[AM05] ordered Co2Ge0.5Si0.5 in P-6m2 (remark: doubtful: it includes the strain energy of another functional's geometry): E_form = -0.32 eV per atom